Simulation summary

We ran HSE06 on the Lu_{Hf}–C_{O} pair in monoclinic HfO2 (space group P21/c, no. 14) (charge 0, spin 1/2, on the O site with 3 Hf at a mean 2.08 Å, about C1 symmetry, nucleus: O with 3 Hf at 2.05 to 2.09 Å, 2.76 Å from the atom with the most spin) and found that its smallest-magnitude principal value of the ¹⁷O hyperfine tensor is -7.93 MHz, its ¹⁷O principal hyperfine coupling constant (middle by magnitude) is -8.01 MHz, its largest-magnitude principal value of the ¹⁷O hyperfine tensor is -21.6 MHz and its core correction A_1c to the ¹⁷O Fermi-contact hyperfine coupling is 3.50 MHz.

We ran HSE06 on Mg on Si's site next to Sn on Si's site in alpha-quartz SiO2 (space group P3221) (charge -1, spin 1/2, about C1 symmetry, nucleus: O with 1 Si at 1.60 Å and 1 Mg at 1.91 Å, 2.31 Å from the atom with the most spin) (remark: HSE06, which gave the structure, may spread the hole too far) and found that its smallest-magnitude principal value of the ¹⁷O hyperfine tensor is -11.6 MHz, its ¹⁷O principal hyperfine coupling constant (middle by magnitude) is -12.6 MHz, its largest-magnitude principal value of the ¹⁷O hyperfine tensor is -177 MHz and its core correction A_1c to the ¹⁷O Fermi-contact hyperfine coupling is 45.9 MHz.

We ran HSE06 on the Sc_{Hf}–N_{O} pair in hafnium zirconium oxide HfZrO4 (space group Pc, no. 7) (polar orthorhombic phase, Hf and Zr in alternate (001) planes, charge +3, spin 1/2, on the O site with 2 Hf and 1 Zr at a mean 2.11 Å, about C1 symmetry, nucleus: O with 1 N at 1.34 Å, 1 Sc at 2.14 Å, 1 Zr at 2.37 Å and 1 Hf at 2.85 Å, 1.34 Å from the atom with the most spin) and found that its smallest-magnitude principal value of the ¹⁷O hyperfine tensor is 14.3 MHz, its ¹⁷O principal hyperfine coupling constant (middle by magnitude) is 16.7 MHz, its largest-magnitude principal value of the ¹⁷O hyperfine tensor is -91.4 MHz and its core correction A_1c to the ¹⁷O Fermi-contact hyperfine coupling is 27.8 MHz.

We ran HSE06 on the Ge_{Al}–Cl_{O} pair in α-Al2O3 (charge +1, spin 1/2, about C1 symmetry, nucleus: O with 1 Ge at 1.83 Å and 3 Al at 1.85 to 2.02 Å, 1.83 Å from the atom with the most spin) (remark: this charge is never the stable one) and found that its smallest-magnitude principal value of the ¹⁷O hyperfine tensor is -90.3 MHz, its ¹⁷O principal hyperfine coupling constant (middle by magnitude) is -90.5 MHz, its largest-magnitude principal value of the ¹⁷O hyperfine tensor is -148 MHz and its core correction A_1c to the ¹⁷O Fermi-contact hyperfine coupling is 14.2 MHz.